- Sc₆Ta₂C₇ (space group No. 225): DFT-LDA V/N 12 Å^3/atom
- Rb₂Pb₂O₃ (space group No. 199): r²SCAN V/N 24 Å^3/atom
- Cu4Ga3AlTe8 (space group C2): r2SCAN+rVV10 bulk modulus B0 58 GPa
- Ho₅Th₃Ir₂Al₂ (space group No. 216): r²SCAN (remark: 4f levels left out) calculated energy gap 0.0 eV
- Hf2GeSb (space group P63/mmc): r²SCAN shear elastic modulus 65 GPa, modulus of elasticity in tension 165 GPa
- La₁₁LuZn₁₁GeSi₁₂ (space group No. 187): r²SCAN V/N 22 Å^3/atom
- MgCdTe₂ (space group No. 160): HSE06+D3 magnetic moment per atom 0.0 Bohr magnetons per atom
- BeCN2 (space group Cmc21): r2SCAN+rVV10 V/N 7 Å^3/atom
- barium magnesium tetrafluoride (BaMgF₄) (space group No. 36): r2SCAN+rVV10 shear elastic modulus 36 GPa, modulus of elasticity in tension 90 GPa; vs measured: shear modulus = 33.18 GPa (orthorhombic, 293 K, Hill average of single-crystal constants, ultrasonic pulse)
- SrVSi₂O₆ (space group No. 15): r²SCAN V/N 12 Å^3/atom
- Tl(IO₃)(SeO₄) (space group No. 2): r2SCAN+rVV10 formation enthalpy -0.6 eV per atom
- Rb2MgSnSe4 (space group I-42m): r2SCAN+rVV10 mass per unit volume 4.44 g cm⁻³, energy relative to competing phases -17 meV per atom, E_coh 3.40 eV per atom